Calculated properties

- Pb₄GeCSn₂ (P4̄m2, #115), 1/1 SL: PET-OMAD-S (machine-learned potential) ΔEf 0.7 eV/atom
- Sn₄S₄SeTe₃ (Cm, #8): DFT (PBEsol) ΔEf -0.3 eV/atom
- LaLu₂AlO₆ (R3, #146): DFT (PBE) (remark: doubtful: it includes the strain energy of another functional's geometry) ΔEf -3.2 eV/atom
- MoTaSe2S2 (P3m1), 4 + 4 superlattice: PBE+D3(BJ) ΔEf -0.9 eV/atom
- BiSbSTe₂, freestanding sheet: PBE+D3(BJ) ΔEf -0.2 eV/atom
- Tl₂AlGaSe₂Te₂ (R3m, #160), 1/1 SL: PBE+D3(BJ) ΔEf -0.2 eV/atom
- BiSbSe₂Te, freestanding sheet: r2SCAN+rVV10 (remark: doubtful: it includes the strain energy of another functional's geometry) ΔEf -0.2 eV/atom
- AlAs: DFT (LDA) ΔEf -0.5 eV/atom [measured: formation enthalpy = -116.3 kJ/mol (zincblende, 300 K)]